The reaction Si-N + HF → Si-F + H-N of one molecule with one Si-N bond in hydrogenated amorphous SiCN with 39 atomic percent hydrogen (simulated as Si₃₆N₂₂C₂₈H₅₄) (at one 1.77 Å bond picked for a low transition state, with the attacked Si bonded to 1 H and 3 N, and the leaving N to 1 H and 2 Si at angles of 114° and 126° to the bond, before the molecule comes) was studied in r2SCAN+rVV10 (remark: the glass is a bond-switching model), where its QTAIM charge of the attacked Si center equals 2.97 e and its q_Bader(leaving N) equals -1.94 e.

Within r2SCAN+rVV10, the reaction Si-O + HF → Si-F + H-O of one molecule with one Si-O bond in p-OSG (SiCOH) with 2 CH3 per 3 Si (cell composition Si₂₇C₁₈O₄₅H₅₄) (at one 1.62 Å bond picked as typical, with the attacked Si bonded to 3 O and 1 C, and the leaving O to 2 Si at an angle of 141° to the bond, before the molecule comes) (remark: the glass is a bond-switching model) is found to have a QTAIM charge of the attacked Si center of 3.15 e and a q_Bader(leaving O) of -1.64 e.

Within r2SCAN+rVV10, the reaction Si-O + HF → Si-F + H-O of one molecule with one Si-O bond in organosilica glass (SiCOH) with Si:CH3 = 3:1 (model composition Si₃₀C₁₀O₅₅H₃₀) (at one 1.62 Å bond picked as typical, with the attacked Si bonded to 4 O, and the leaving O to 2 Si at an angle of 132° to the bond, at the transition state) (remark: the glass is a bond-switching model; the highest of 2 saddles) is found to have a QTAIM charge of the attacked Si center of 3.28 e, a q_Bader(leaving O) of -1.55 e, a QTAIM charge of the molecule's F atom of -0.81 e and a net atomic charge of the transferred H from Bader analysis of 0.69 e.

The reaction Si-N + NH3 → Si-NH2 + H-N of one molecule with one Si-N bond in hydrogenated amorphous SiCN with 21 atomic percent hydrogen (simulated as Si₄₆N₃₂C₂₆H₂₈) (at one 1.84 Å bond picked for a low transition state, with the attacked Si bonded to 1 N and 3 C, and the leaving N to 3 Si at angles of 84° and 132° to the bond, before the molecule comes) was studied in r2SCAN+rVV10 (remark: the glass is a bond-switching model), where its QTAIM charge of the attacked Si center equals 2.76 e and its q_Bader(leaving N) equals -2.22 e.

The reaction Si-N + HF → Si-F + H-N of one molecule with one Si-N bond in a-SiOCN containing 11 at.% H (Si₄₀O₄₀N₁₈C₁₀H₁₄ cell) (at one 1.72 Å bond picked as typical, with the attacked Si bonded to 2 O and 2 N, and the leaving N to 3 Si at angles of 118° and 118° to the bond, with the molecule beside it, before it reacts) was studied in r2SCAN+rVV10 (remark: the glass is a bond-switching model), where its QTAIM charge of the attacked Si center equals 3.19 e, its q_Bader(leaving N) equals -2.33 e, its QTAIM charge of the molecule's F atom equals -0.80 e and its net atomic charge of the transferred H from Bader analysis equals 0.70 e.

Within r2SCAN+rVV10, the reaction Si-H + H2O → Si-OH + H2 of one molecule with one Si-H bond in a-SiC:H with 42 at.% H (modeled as Si₄₀C₄₄H₆₀) (at one 1.48 Å bond picked as typical, with the attacked Si bonded to H at 1.48, C at 1.85, C at 1.87 and C at 1.89 Å, and the leaving H to 1 Si, in the product) (remark: the glass is a bond-switching model) is found to have a QTAIM charge of the attacked Si center of 2.92 e and a QTAIM charge of the molecule's O atom of -1.46 e.

The reaction Si-F + H2 → Si-H + HF of one molecule with one Si-F bond in fluorinated silicate glass (SiOF) containing 7 at.% F (Si₃₆F₈O₆₈ cell) (at one 1.58 Å bond picked as typical, with the attacked Si bonded to F at 1.58, O at 1.60, O at 1.61 and O at 1.61 Å, and the leaving F to 1 Si, at the transition state) was studied in r2SCAN+rVV10 (remark: the glass is a bond-switching model), where its QTAIM charge of the attacked Si center equals 3.21 e, its q_Bader(leaving F) equals -0.77 e, its partial charge (Bader) on the attacking H of the molecule equals -0.53 e and its net atomic charge of the transferred H from Bader analysis equals 0.52 e.

Within r2SCAN+rVV10, the reaction Si-O + HCl → Si-Cl + H-O of one molecule with one Si-O bond in phosphosilicate glass (P/Si molar ratio 0.125, simulated as Si₃₂P₄O₇₄) (at one 1.63 Å bond picked for a low product, with the attacked Si bonded to 4 O, and the leaving O to 2 Si at an angle of 137° to the bond, in the product) (remark: the glass is a bond-switching model) is found to have a QTAIM charge of the attacked Si center of 3.20 e, a q_Bader(leaving O) of -1.47 e, a QTAIM charge of the molecule's Cl atom of -0.75 e and a net atomic charge of the transferred H from Bader analysis of 0.66 e.